monoclinic Mn2Co2Al7 (C2/m, No. 12), dilute-limit Sn incorporation by r²SCAN (remark: it replaces Al) → dissolution enthalpy under solute-saturated conditions 0.82 eV, volume change ΔV 6.9 Å³ per solute atom
monoclinic Ba2GdMoO6(001) (C2/m, No. 12), O termination above GdMoO2, from the bulk band edges by r2SCAN+U → CBM depth below vacuum 3.26 eV
Ruddlesden–Popper bilayer strontium ruthenate (I4/mmm, No. 139), V_Sr^{×} center, 4e site (0, 0, 0.18), under Sr-rich conditions by r²SCAN → ΔE_f without atomic relaxation 6.41 eV, Δμ_tot 1.9 μB
half-Heusler VRuSb, Sn_Sb center, under the most favorable growth conditions for the defect by r2SCAN with HSE06 band edges → formation energy for E_F in the middle of the band gap 0.50 eV